We ran r²SCAN on one impact of a neutral 25 eV Ar atom on H-terminated Si(100)-(2×1) (one H per dimer atom) (incident along the normal, aimed at a point 0.1 Å from the middle of the widest gap between the top atoms, on a line that passes 1.91 Å from Si 1.2 Å below the top and 0.15 Å from Si 2.5 Å below the top, slab at 0 K, at the moment of the greatest force on the projectile) (remark: not checked against measurements; one trajectory, not a mean) and found that its potential energy (relative to the slab at rest and the projectile far away) is 13.73 eV.
When one impact of a neutral 6.8 eV Xe atom on clean Pt(111) (incident at 45° from the normal, on a line that passes 1.61 Å from Pt at the top and 0.84 Å from Pt at the top, slab at 0 K, at the moment of the greatest force on the projectile) is calculated with r²SCAN+rVV10 on r²SCAN geometries (remark: not checked against measurements; one trajectory, not a mean), the potential energy (relative to the slab at rest and the projectile far away) is 1.92 eV.
When one impact of a neutral 15 eV He atom on clean W(100) (incident along the normal, on a line that passes 0.19 Å from W 1.5 Å below the top and 0.21 Å from W 4.7 Å below the top, slab at 0 K, at the moment of the greatest force on the projectile) is calculated with PBEsol on r²SCAN geometries (remark: not checked against measurements; one trajectory, not a mean), the potential energy (relative to the slab at rest and the projectile far away) is 13.45 eV.
When one impact of a neutral 5 eV Ar atom on graphite(0001) slab (incident at 60° from the normal, on a line that passes 1.62 Å from C at the top and 0.99 Å from C at the top, slab at 0 K, at the moment of the greatest force on the projectile) is calculated with PBEsol on r²SCAN geometries (remark: not checked against measurements; one trajectory, not a mean), the potential energy (relative to the slab at rest and the projectile far away) is 0.89 eV.
We ran r²SCAN on one impact of a neutral 25 eV H atom on monoclinic HfO2(-111) after fluorination to a coverage of 18.3 F/nm² (incident along the normal, on a line that passes 1.14 Å from F 1.0 Å above the top and 1.30 Å from Hf 0.5 Å below the top, slab at 0 K, at the moment of the greatest force on the projectile) (remark: not checked against measurements; one trajectory, not a mean) and found that its potential energy (relative to the slab at rest and the projectile far away) is 14.54 eV.